{"compound": "CoPdAs (cobalt palladium arsenide)", "space_group": "P4/nmm", "method": "PBEsol+DMFT", "maximum long-time d-shell magnetic moment in the paramagnetic phase [Bohr magnetons]": 0.056, "max. instantaneous d moment [Bohr magnetons]": 1.389, "QP mass enhancement": 1.196}
{"compound": "cubic perovskite SrNbO₃", "space_group": "Pm3̄m", "system": "P = 5 GPa", "method": "PBEsol+DMFT", "maximum long-time d-shell magnetic moment in the paramagnetic phase [Bohr magnetons]": 0.159, "max. instantaneous d moment [Bohr magnetons]": 1.491, "QP mass enhancement": 1.200}
{"compound": "Nb-Sn compound NbSn", "space_group": "I4/mmm", "system": "uniaxial strain ∥ [001]: +0.8%", "method": "PBEsol+DMFT", "maximum long-time d-shell magnetic moment in the paramagnetic phase [Bohr magnetons]": 0.135, "max. instantaneous d moment [Bohr magnetons]": 1.731, "QP mass enhancement": 1.122}
{"compound": "Ni-Au-In compound NiAuIn", "space_group": "Imma", "system": "uniaxial strain ∥ [010]: +0.8%", "method": "PBEsol+DMFT", "maximum long-time d-shell magnetic moment in the paramagnetic phase [Bohr magnetons]": 0.066, "max. instantaneous d moment [Bohr magnetons]": 0.980, "QP mass enhancement": 1.310}
{"compound": "Ti-Ta-Al compound Ti₂TaAl₃", "space_group": "Cmmm", "method": "PBEsol+DMFT", "maximum long-time d-shell magnetic moment in the paramagnetic phase [Bohr magnetons]": 0.206, "max. instantaneous d moment [Bohr magnetons]": 1.631, "QP mass enhancement": 1.173}
{"compound": "Fe4Pt4Ni", "space_group": "I4/mmm", "system": "at 8 GPa", "method": "PBEsol+DMFT", "maximum long-time d-shell magnetic moment in the paramagnetic phase [Bohr magnetons]": 2.263, "max. instantaneous d moment [Bohr magnetons]": 2.634}
{"compound": "Mn-Fe-Co-Ni compound Mn₂FeCoNi₂", "space_group": "P3m1", "method": "PBEsol+DMFT", "maximum long-time d-shell magnetic moment in the paramagnetic phase [Bohr magnetons]": 3.471, "max. instantaneous d moment [Bohr magnetons]": 3.642}
{"compound": "Fe-Co-Ni compound Fe₃Co₂Ni₇", "space_group": "C2", "method": "PBEsol+DMFT", "maximum long-time d-shell magnetic moment in the paramagnetic phase [Bohr magnetons]": 2.428, "max. instantaneous d moment [Bohr magnetons]": 2.690}
{"compound": "MoAlO₂ (molybdenum aluminum oxide)", "space_group": "R3̄m", "system": "P = 12 GPa", "method": "PBEsol+DMFT", "maximum long-time d-shell magnetic moment in the paramagnetic phase [Bohr magnetons]": 0.113, "max. instantaneous d moment [Bohr magnetons]": 1.607, "QP mass enhancement": 1.110}
{"compound": "Ti₄O₅ (titanium oxide)", "space_group": "I4/m", "system": "biaxially strained by -2% in the (001) plane", "method": "PBEsol+DMFT", "maximum long-time d-shell magnetic moment in the paramagnetic phase [Bohr magnetons]": 0.165, "max. instantaneous d moment [Bohr magnetons]": 1.434, "QP mass enhancement": 1.345}
{"compound": "CrWF₆ (chromium tungsten fluoride)", "space_group": "R3̄", "method": "PBEsol+DMFT", "remark": "doubtful: differences from other cells or methods may come from unequal k-meshes, smearings or other settings", "maximum long-time d-shell magnetic moment in the paramagnetic phase [Bohr magnetons]": 3.898, "max. instantaneous d moment [Bohr magnetons]": 3.938}
{"compound": "Zr-Ti-V-Ni compound Zr₃Ti₂VNi₂", "space_group": "C2", "method": "PBEsol+DMFT", "maximum long-time d-shell magnetic moment in the paramagnetic phase [Bohr magnetons]": 0.845, "max. instantaneous d moment [Bohr magnetons]": 2.122, "QP mass enhancement": 1.329}
{"compound": "PtNi7", "space_group": "P-6m2", "system": "on the lattice of CoNi7", "method": "PBEsol+DMFT", "maximum long-time d-shell magnetic moment in the paramagnetic phase [Bohr magnetons]": 0.376, "max. instantaneous d moment [Bohr magnetons]": 1.040, "QP mass enhancement": 2.045}
{"compound": "Ir-Ni compound Ir₇Ni", "space_group": "Fm3̄m", "system": "uniaxial strain ∥ [110]: -1.5%", "method": "PBEsol+DMFT", "maximum long-time d-shell magnetic moment in the paramagnetic phase [Bohr magnetons]": 0.318, "max. instantaneous d moment [Bohr magnetons]": 1.036, "QP mass enhancement": 1.189}
{"compound": "Ta2VWN4", "space_group": "P3m1", "system": "-3.6% biaxial strain in the (0001) plane", "method": "PBEsol+DMFT", "maximum long-time d-shell magnetic moment in the paramagnetic phase [Bohr magnetons]": 0.030, "max. instantaneous d moment [Bohr magnetons]": 1.673, "QP mass enhancement": 1.044}
{"compound": "FeB (iron boride)", "space_group": "Cmcm", "method": "PBEsol+DMFT", "maximum long-time d-shell magnetic moment in the paramagnetic phase [Bohr magnetons]": 0.797, "max. instantaneous d moment [Bohr magnetons]": 1.841, "QP mass enhancement": 2.288}
{"compound": "Nb-Co compound Nb₂Co", "space_group": "P3̄m1", "method": "PBEsol+DMFT", "maximum long-time d-shell magnetic moment in the paramagnetic phase [Bohr magnetons]": 0.782, "max. instantaneous d moment [Bohr magnetons]": 1.755, "QP mass enhancement": 2.039}
{"compound": "Ti-W-Mo-Co compound Ti₂WMoCo₈", "space_group": "P3m1", "method": "PBEsol+DMFT", "maximum long-time d-shell magnetic moment in the paramagnetic phase [Bohr magnetons]": 0.331, "max. instantaneous d moment [Bohr magnetons]": 1.781, "QP mass enhancement": 1.426}
{"compound": "MnB₄ (manganese boride)", "space_group": "Pnnm", "system": "uniaxial strain ∥ [001]: -1.5%", "method": "PBEsol+DMFT", "maximum long-time d-shell magnetic moment in the paramagnetic phase [Bohr magnetons]": 0.412, "max. instantaneous d moment [Bohr magnetons]": 1.782, "QP mass enhancement": 1.739}
{"compound": "TiMn₂Se₆ (titanium manganese selenide)", "space_group": "P3̄m1", "method": "PBEsol+DMFT", "maximum long-time d-shell magnetic moment in the paramagnetic phase [Bohr magnetons]": 3.076, "max. instantaneous d moment [Bohr magnetons]": 3.324}
{"compound": "Fe2Co3Pd4", "space_group": "C2/m", "method": "PBEsol+DMFT", "maximum long-time d-shell magnetic moment in the paramagnetic phase [Bohr magnetons]": 2.729, "max. instantaneous d moment [Bohr magnetons]": 2.892}
{"compound": "ZrCrSi₄C₆", "space_group": "Pmm2", "method": "PBEsol+DMFT", "maximum long-time d-shell magnetic moment in the paramagnetic phase [Bohr magnetons]": 0.459, "max. instantaneous d moment [Bohr magnetons]": 1.908, "QP mass enhancement": 1.329}
{"compound": "Cu₂PbS₂Te", "space_group": "Imm2", "method": "PBEsol+DMFT", "maximum long-time d-shell magnetic moment in the paramagnetic phase [Bohr magnetons]": 0.020, "max. instantaneous d moment [Bohr magnetons]": 0.438, "QP mass enhancement": 1.009}
{"compound": "ZnMoCl₆ (zinc molybdenum chloride)", "space_group": "R3̄", "method": "PBEsol+DMFT", "maximum long-time d-shell magnetic moment in the paramagnetic phase [Bohr magnetons]": 1.843, "max. instantaneous d moment [Bohr magnetons]": 2.288, "QP mass enhancement": 3.382}
{"compound": "HfTiSSe₂Te", "space_group": "Pm", "method": "PBEsol+DMFT", "maximum long-time d-shell magnetic moment in the paramagnetic phase [Bohr magnetons]": 0.095, "max. instantaneous d moment [Bohr magnetons]": 1.484, "QP mass enhancement": 1.095}
{"compound": "Mg-Ta-Rh compound MgTaRh₂", "space_group": "Fm3̄m", "method": "PBEsol+DMFT", "maximum long-time d-shell magnetic moment in the paramagnetic phase [Bohr magnetons]": 0.089, "max. instantaneous d moment [Bohr magnetons]": 1.172, "QP mass enhancement": 1.084}
{"compound": "B2 NiGa", "space_group": "Pm3̄m", "method": "PBEsol+DMFT", "maximum long-time d-shell magnetic moment in the paramagnetic phase [Bohr magnetons]": 0.039, "max. instantaneous d moment [Bohr magnetons]": 0.956, "QP mass enhancement": 1.199}
{"compound": "Ta-Cr compound Ta₂Cr", "space_group": "I4/mmm", "method": "PBEsol+DMFT", "maximum long-time d-shell magnetic moment in the paramagnetic phase [Bohr magnetons]": 0.317, "max. instantaneous d moment [Bohr magnetons]": 1.870, "QP mass enhancement": 1.175}
{"compound": "Nb-W-Co-Ni compound Nb₄W₂CoNi", "space_group": "R3̄m", "system": "biaxially strained by +1% in the (0001) plane", "method": "PBEsol+DMFT", "maximum long-time d-shell magnetic moment in the paramagnetic phase [Bohr magnetons]": 0.690, "max. instantaneous d moment [Bohr magnetons]": 1.736, "QP mass enhancement": 1.562}
{"compound": "BaScRhO₆ (barium scandium rhodium oxide)", "space_group": "P3̄1c", "system": "(0001) biaxial strain, ε_∥ = -3%, ε_⊥ = 0", "method": "PBEsol+DMFT", "maximum long-time d-shell magnetic moment in the paramagnetic phase [Bohr magnetons]": 0.597, "max. instantaneous d moment [Bohr magnetons]": 1.650, "QP mass enhancement": 1.425}
{"compound": "Y₃Fe₅O₁₂ garnet", "method": "PBEsol+DMFT", "maximum long-time d-shell magnetic moment in the paramagnetic phase [Bohr magnetons]": 4.722, "max. instantaneous d moment [Bohr magnetons]": 4.747}
{"compound": "NiSi (nickel silicide)", "space_group": "Pmmn", "method": "PBEsol+DMFT", "maximum long-time d-shell magnetic moment in the paramagnetic phase [Bohr magnetons]": 0.000, "max. instantaneous d moment [Bohr magnetons]": 0.968, "QP mass enhancement": 1.113}